Calculated properties

Calculations on EuNiGa$_{6}$ (P4/mmm) with r²SCAN yield a Debye temperature from elastic constants of 303.8 K.
With WC, we obtain for ScTaO$_{4}$ (scandium tantalate) (Cmmm) (under uniaxial strain of +2% in the [010] direction) a calculated lowest direct bandgap of 2.623 eV.
With mBEEF, we obtain for Al$_{2}$S$_{3}$ (aluminum sulfide) (I4$_{1}$md) an electron band mass of 0.46 m0.
Calculations on ZnSiO$_{3}$ (zinc metasilicate) (Amm2) with PBEsol yield an electron band mass of 0.41 m0.
Calculations on SrMg$_{6}$Al$_{2}$ (P4/mmm) ((001) plane strained biaxially by +1.5%, remaining dimensions unchanged) with N12-SX yield a calculated electronic band gap of 0.00 eV.
Calculations on CaIrNi (Imma) with r2SCAN+rVV10 yield a N(E) within ~0.2 eV of E$_{F}$ of 0.659 states/eV per atom.
Calculations on Zr3NbAl2C2 (P-6m2) with PBEsol yield a mean atomic volume of 16.2 Å³ per atom.
With SevenNet-l3i5 (machine-learned potential), we obtain for CuTa$_{3}$Nb$_{2}$Ru$_{6}$ (P4mm) (remark: without LO-TO splitting) a top zone-centre optical mode of 240 cm⁻¹.
Calculations on HfW$_{2}$N (P4/nmm) (with the lattice vectors of HfTa$_{2}$N) with r²SCAN yield a N(E) within ~0.2 eV of E$_{F}$ of 0.500 states/eV per atom, a G$_{VRH}$ of 108.3 GPa, a Hill-averaged Young's modulus of 275.4 GPa, a C$_{11}$ of 358.4 GPa, a C$_{12}$ of 112.4 GPa and a C$_{13}$ of 125.2 GPa.
Calculations on Pt2GaSi (P21/m) with r²SCAN yield a mean atomic volume of 15.5 Å³ per atom.
With AM05, we obtain for Ca$_{3}$RuS$_{6}$ (R$\bar{3}$c) (remark: doubtful: it includes the strain energy of another functional's geometry) a formation enthalpy of -1.16 eV/atom.
Calculations on V$_{2}$Al$_{5}$Fe (Cmmm) (pressurized to 2.5 GPa) with PBEsol+DMFT yield a maximum dynamically screened moment of a d shell in the paramagnetic state of 2.109 μB and a maximum instantaneous local moment of a d shell of 2.456 μB.
Calculations on InAlO$_{3}$ (R3c) (-0.5% (0001) biaxial strain) with PET-MAD-S 1.6 (machine-learned potential) yield a strain energy of 0.805 meV/atom and a mean in-plane stress σ$_{∥}$ (positive = tensile) of -2.519 GPa.
Calculations on ReAu$_{3}$Cu (C2/c) (-3% (100) biaxial strain) with PBEsol (remark: doubtful: the cells may differ in a second way, such as a distortion that only some of them made, so their differences needn't come from the stated change) yield a mass density of 18.30 g/cm3, a smallest first-neighbour distance of copper of 2.643 angstrom, a longest Cu bond length in the first coordination shell of 2.961 angstrom and a strain perpendicular to the (100) plane of 9.290 %.
Calculations on Cd3SnSe4 (I-42m) with PBEsol yield a mean atomic volume of 30.3 Å³ per atom.
Calculations on Na3Nb2S11 (C2/c) with PBEsol yield a transverse sound velocity v$_{t}$ of the polycrystalline aggregate of 1.570 km/s and a Debye temperature from elastic constants of 181.5 K.
Calculations on Zn$_{2}$HgTe$_{3}$ (P1) (under uniaxial strain of -1.2% in the [001] direction) with SevenNet-l3i5+D3(BJ) (machine-learned potential) yield a mean atomic volume of 27.1 Å³ per atom.
Calculations on Zn$_{3}$Al$_{3}$Si$_{2}$TaO$_{14}$ (P321) with MACE-MPA-0 (machine-learned potential) (remark: without LO-TO splitting) yield a top zone-centre optical mode of 968 cm⁻¹.
Calculations on AlSbSe (P2$_{1}$/m) with LDA yield an electron band mass of 0.62 m0.
Calculations on Pb$_{2}$WTiO$_{6}$ (C2/m) with HSE06 yield a Debye temperature from elastic constants of 265.9 K.
Calculations on HfSn2PtSe8 (P2/m) with M08-SO yield a calculated electronic band gap of 2.65 eV.
With r2SCAN+rVV10, we obtain for TiZrS2Se2 (P-3m1) a mass density of 4.475 g/cm3, a mean NN distance of 2.563 angstrom, a unit cell dimension a of 3.608 angstrom, a unit-cell parameter c of 11.89 angstrom and an average Zr-site bond length (6 nearest neighbors) of 2.657 angstrom.
Calculations on Pd$_{2}$In$_{3}$Bi (Fmm2) with HSE06 (remark: without LO-TO splitting) yield a top zone-centre optical mode of 182 cm⁻¹.
Calculations on C$_{6}$H$_{8}$N$_{2}$O$_{2}$ (P2$_{1}$/c) with rVV10 yield a reciprocal of the direction-averaged inverse hole effective mass of 2.852 m0.